PBE run on Al3 As1 N2 (P3m1, no. 156), on the lattice of Al3N2P finished: mean nearest-neighbour (NN) spacing = 1.970 Å, avg. NN distance at the As site (4 neighbors) = 2.346 Å
PBEsol run on NaCl-type ScBi, +1% uniaxial strain along [111], other dimensions held finished: mean nearest-neighbour (NN) spacing = 2.980 Å, shortest Bi nearest-neighbour distance = 2.980 Å, longest Bi bond length in the first coordination shell = 2.980 Å